Computed values

r2SCAN meta-GGA predicts that the (100) surface of Ba2Cu3O5 (Cmmm) (4.0 Å film) has a surface formation energy of 0.82 J m⁻².
vdW-DF3-opt1 predicts that SrCF(010) surface (C2/m) (10.2 Å thin film) (remark: doubtful: it includes the strain energy of another functional's geometry) has a surface formation energy of 0.78 J m⁻².
GGA-PBEsol gives Nb8Fe(001) surface (Fmmm) (13.6 Å thin film) a surface formation energy of 2.50 J m⁻².
SevenNet-l3i5 (machine-learned potential) predicts that Y3ZnGa2(110) surface (P4/mmm) (7.4 Å thin film) (remark: doubtful: the cell's symmetry or starting geometry may have kept it from a lower structure) has a surface formation energy of 0.75 J m⁻².
WC predicts that the (100) surface of HgZn4Te5 (I-4m2) (6.5 Å film) (remark: doubtful: it includes the strain energy of another functional's geometry) has a surface formation energy of 0.38 J m⁻².
HSE06 hybrid DFT predicts that La3Cu4P4O2(101) surface (I4/mmm) (11.8 Å thin film) (remark: doubtful: it includes the strain energy of another functional's geometry) has a surface formation energy of 1.09 J m⁻².
EAM (force field) predicts that the (110) surface of Ag9Cu (P4/m) (13.5 Å film) has a surface formation energy of 1.08 J m⁻².
MACE-MPA-0 (machine-learned potential) predicts that Sc4IrCu2Zn(10-10) surface (R-3m) (4.0 Å thin film) has a surface formation energy of 1.34 J m⁻².
GGA-PBEsol gives Mg2Ir2Al(010) surface (Immm) (8.3 Å thin film) a surface formation energy of 2.37 J m⁻².
r2SCAN meta-GGA gives the (110) surface of Ag2Cu7 (Immm) (8.4 Å film) a surface formation energy of 1.33 J m⁻².
r2SCAN meta-GGA gives V2TiO5(001) surface (Cmcm) (9.7 Å thin film) a surface formation energy of 1.18 J m⁻².
GGA-PBEsol gives the (010) surface of TiAl5 (C2/m) (8.5 Å film) a surface formation energy of 1.00 J m⁻².
r2SCAN meta-GGA predicts that SrPtGe(001) surface (P213) (13.2 Å thin film) has a surface formation energy of 1.10 J m⁻².
SG4 predicts that LaCu2(100) surface (I41/amd) (11.9 Å thin film) (remark: doubtful: it includes the strain energy of another functional's geometry) has a surface formation energy of 1.20 J m⁻².
r2SCAN meta-GGA gives Mn(0001) surface (P63/mmc) (5.9 Å thin film) a surface formation energy of 3.08 J m⁻².
DFT-LDA predicts that the (100) surface of In5N2PAs2 (Imm2) (7.8 Å film) (remark: doubtful: it includes the strain energy of another functional's geometry) has a surface formation energy of 0.69 J m⁻².
GGA-PBEsol gives Nb2TiVO8(010) surface (Cmmm) (10.0 Å thin film) (remark: doubtful: the cells may differ in a second way, such as a distortion that only some of them made, so their differences needn't come from the stated change) a surface formation energy of 0.52 J m⁻².
r2SCAN meta-GGA gives In3Al2P4As(100) surface (C2) (4.5 Å thin film) a surface formation energy of 1.10 J m⁻².
OFR2 gives the (100) surface of YNi2Sb2 (P4/nmm) (8.7 Å film) (remark: doubtful: it includes the strain energy of another functional's geometry) a surface formation energy of 0.84 J m⁻².
HSE06 hybrid DFT gives V8Au(110) surface (I4/mmm) (6.3 Å thin film) (remark: doubtful: it includes the strain energy of another functional's geometry) a surface formation energy of 3.33 J m⁻².
GGA-PBEsol gives the (110) surface of HfMnIr2 (Fm-3m) (8.9 Å film) a surface formation energy of 2.18 J m⁻².
GGA-PBEsol gives the (110) surface of Ag7Cu (P4/mmm) (6.1 Å film) a surface formation energy of 1.18 J m⁻².
r2SCAN meta-GGA predicts that the (11-20) surface of AlBiS2 (R-3m) (7.0 Å film) has a surface formation energy of 0.32 J m⁻².
rMS-RPBEl gives TaPd2Cu(110) surface (P4/mmm) (4.0 Å thin film) (remark: doubtful: it includes the strain energy of another functional's geometry) a surface formation energy of 1.98 J m⁻².